Li2Ti3Br8 (P3m1) was studied in r²SCAN, where its enthalpy of formation equals -1.43 eV/atom.

Within r²SCAN, KCuF4 (P4/mbm) is found to have an enthalpy of formation of -2.19 eV/atom.

Within r²SCAN, SmAl3Ge (I4mm) is found to have an enthalpy of formation of -0.35 eV/atom.

Within r²SCAN, ThFe2Si2 (Fmmm) (no spin) is found to have an enthalpy of formation of -0.25 eV/atom.